{"formula": "Si3C2Ge", "sg": "P3m1, trigonal", "xc": "DFT-LDA", "cell volume per atom [A^3/atom]": 13}
{"formula": "VMoS4", "sg": "P-6m2, hexagonal", "case": "1 GPa", "xc": "rev-vdW-DF2", "DOS within ~0.2 eV of E_F [states/eV per atom]": 0.359, "spin polarisation near the Fermi level [%]": -34.17, "maximum atom-resolved spin moment [μ_B]": 0.631}
{"formula": "Mg3Zn2O5", "sg": "R-3m", "case": "at 2 GPa", "xc": "DFT-LDA", "cell volume per atom [A^3/atom]": 9}
{"formula": "ZnMgSSe", "sg": "R3m, rhombohedral", "xc": "GLLB-SC", "conduction-band effective mass [m_e]": 0.18}
{"formula": "LaY2ScO6", "sg": "R3", "xc": "HSE06 hybrid DFT", "theoretical band-gap energy [eV]": 5.9}
{"formula": "GaBNP", "sg": "P3m1, trigonal", "xc": "DFT-LDA", "cell volume per atom [A^3/atom]": 13}
{"formula": "GeSi9C2", "sg": "P3m1", "case": "+1.5% biaxial strain in the (0001) plane", "xc": "GFN1-xTB (tight binding)", "cell volume per atom [A^3/atom]": 19}
{"formula": "Mn2FeAuO6", "sg": "R3, rhombohedral", "xc": "GGA-PBE", "remark": "doubtful: it includes the strain energy of another functional's geometry", "ΔE_f [eV/atom]": -1.1}
{"formula": "rutile magnesium difluoride", "case": "2.5 GPa", "experimental value": "MgF2 (P42/mnm) at ambient pressure: optical gap = 11.8 eV (single crystal)", "xc": "GGA-PBEsol", "theoretical direct gap E_g,dir [eV]": 7.174}
{"formula": "ScY3O6", "sg": "R3", "xc": "PBEsol0", "theoretical direct gap E_g,dir [eV]": 6.930}
{"formula": "sodium orthothiostannate", "sg": "P-42_1c, tetragonal", "case": "under uniaxial strain of +2% in the [110] direction", "xc": "GGA-PBE", "harmonic mean of the directional hole effective masses [m_e]": 1.105, "E_strained − E_unstrained [meV/atom]": 0.633, "longitudinal stress in uniaxial tension (+) or compression (−) [GPa]": 0.530}
{"formula": "Zn4MgO5", "sg": "R3m, rhombohedral", "case": "under biaxial strain of +1.5% in the (0001) plane", "xc": "MACE-MPA-0 (machine-learned potential)", "E_strained − E_unstrained [meV/atom]": 4.034, "average in-plane normal stress (+ tensile, − compressive) [GPa]": 3.429}